Q: What does DD-RSH-CAM give for In at the Zr position (InZr) in zircon (ZrSiO₄) (remark: a lower state may be missing; a charge may not be stable; this method missed its lab check on levels)?
A: The zero-phonon line for electron capture in charge state 0 is 6.40 eV, the lattice relaxation energy for electron capture by the 0 charge state is 1.55 eV, the mean phonon energy of the q → q − 1 electron-capture transition with q = 0 is 73 meV, the lower bound on the HR factor for electron capture at charge 0 is 21.1, the classical barrier for nonradiative electron capture in the 0 charge state is 3.80 eV and the emission peak energy for radiative electron capture in charge state 0 is 4.85 eV.

Q: What does r²SCAN+rVV10//rev-vdW-DF2 give for *CH₃C(O)CHC(CH₂)O → *CH₂C(O)CHC(CH₂)O + *H over Rh(211) (remark: the same calculation in rev-vdW-DF2 missed its lab check; the slab's lower magnetic state isn't used)?
A: The activation barrier relative to the adsorbed reactant is 0.48 eV.

Q: What does rev-vdW-DF2 give for *MoO₂Br → *MoO₂ + *Br over Mo(110) (remark: an earlier saddle may be higher)?
A: The TS Mo···Br distance (bond cleavage) is 3.32 Å, the magnitude of the TS imaginary frequency with the slab atoms held fixed is 39 cm-1, the q_Bader(ads) at the TS is -1.79 e and the zero-point energy correction to the forward activation energy is 0.00 eV.

Task: estimate the ωB97X-D3(BJ) result for gaseous PbF2⁺ (doublet, cation of: lead difluoride).
Answer: zero-point energy 0.068 eV

Task: estimate the r²SCAN+rVV10//rev-vdW-DF2 result for the reaction Ru(dmbd)(CO)3* + O* → Ru(CO)3* + CH3C(CH2)C(CH3)CH2O* on Ru(10-15) (dmbd: 2,3-dimethylbutadiene) (remark: the same calculation in rev-vdW-DF2 missed its lab check; only an estimate, as no saddle converged).
Answer: activation barrier with respect to the separately adsorbed reactants 2.80 eV

Q: What does HSE06 (partly with r²SCAN force constants) + T-matrix and Boltzmann transport give for Y at a substitutional site (YSi) in Si (silicon) (q = +1, Y relaxed off-site, no electron–phonon scattering, defect density 1e20 cm⁻³) (remark: the same calculation in r2SCAN missed its lab check on dopants that give free carriers; rough, as its electronic state depends on the k-points)?
A: The average inverse relaxation time for phonon-defect scattering at 1 THz is 0.65 ns⁻¹, the average inverse relaxation time for phonon-defect scattering at 1.5 THz is 8.4 ns⁻¹, the average inverse relaxation time for phonon-defect scattering at 2 THz is 230 ns⁻¹, the average inverse relaxation time for phonon-defect scattering at 3 THz is 110 ns⁻¹, the average inverse relaxation time for phonon-defect scattering at 4 THz is 200 ns⁻¹ and the average inverse relaxation time for phonon-defect scattering at 6 THz is 170 ns⁻¹.

Task: estimate the B3LYP-D4/C-PCM with no outer waters result for the [In(H₃SiO₄)(H₂O)₅]²⁺ complex in water (octahedral, singlet, ligand bound by 1 O, protonated at O ×3; ligand, in any protonation state: silicate).
Answer: oxygen–hydrogen bond length for the most positive hydrogen 0.974 Å, zero-point energy (ZPE) 452.9 kJ mol⁻¹ and indium coordination number (CN) 6

Task: estimate the HSE06 on r²SCAN+rVV10 geometries result for Si-substituted rutile TiO₂ (1 Si_Ti per 8-f.u. cell) ((101) layer lattice-matched to SnO₂ by in-plane strain, P1 symmetry) (remark: not checked against measurements).
Answer: theoretical band gap 3.72 eV

Q: What does rev-vdW-DF2 give for Al in place of one Si atom in the top plane of the Si-terminated tetragonal WSi2(112) surface?
A: The height h of Al above the top atoms of the bare surface is 0.06 Å, the distance of Al from the ideal lattice position is 0.08 Å, the shortest Al–Si distance is 2.58 Å, the shortest Al–W distance is 2.59 Å, the AIM atomic charge q_Al is 1.21 e and the maximum host-atom displacement is 0.09 Å.

Task: estimate the ωB97X-D3(BJ) result for gaseous SbEt (name: ethylantimony).
Answer: zero-point energy 1.764 eV, lowest vibrational frequency in the harmonic approximation 214 cm-1 and ω_max (harmonic) 3134 cm-1

Q: What does r²SCAN give for the migration of a lattice Al atom into a neighboring V_Al site in Al₃Nb (niobium trialuminide) (#139) (Al(2b) → Al(4d) jump, d = 2.88 Å, fractional displacement (-0.5, 0, -0.25), D0_22 structure) (remark: not checked against measurements)?
A: The energy barrier E_b is 0.87 eV and the migration energy of the reverse jump, E_m,rev is 1.32 eV.

Q: What does HSE06 on r²SCAN+rVV10 geometries give for Ti-alloyed polar Pca2₁ ZrO₂ with Ti on 6.25% of cation sites (film orientation (111), biaxial strain 0%, one Zr₃₀Ti₂O₆₄ SQS, switching path: uniform, polar ↔ spacer layer swap) (remark: not checked against measurements; the band's highest image may be no saddle)?
A: The ferroelectric switching barrier is 34.6 meV per formula unit.

Q: What does r²SCAN+rVV10 give for the etch step *Co + *I → CoI(g) (the Co is an adatom, and takes I from the terrace) on Co(0001) with 1.2 I per nm² on its terrace (0.84 nm² cell) (remark: the open-shell product is less sure)?
A: The zero-point correction to the reaction energy to the separated products is -0.03 eV.

Q: What does r²SCAN give for interstitial F in amorphous InGaZnO4 of low density (4.75 g/cm³) (at a site where it rests at charge -1 as a fluoride ion, with F bonded to Ga at 2.06 Å, In at 2.18 Å, Fermi level at the conduction band minimum, against ½F2) (remark: a learned potential made the glass; not checked against measurements; one site in one model)?
A: The defect formation energy, q = -1 is -3.38 eV.

Task: estimate the r²SCAN+rVV10 result for pseudomorphic Rh/Al(100) (3 ML).
Answer: E_vac − E_F 4.84 eV, nearest-neighbour distance between first-layer atoms and substrate Al atoms 2.51 Å, layer-resolved Hirshfeld spin moment per atom of the top layer, absolute value 1.05 Bohr magnetons and d-band center of the topmost atomic layer (E_F = 0) -1.71 eV

Q: What does r²SCAN-D4//PBE0-D3(BJ) give for the gas-phase reaction AlH2(iPr-amd) → AlH(iPr-amd) + H (iPr-amd: N,N'-diisopropylacetamidinate) (remark: not checked against measurements)?
A: The molar enthalpy of reaction at 298 K is 348.5 kJ mol⁻¹.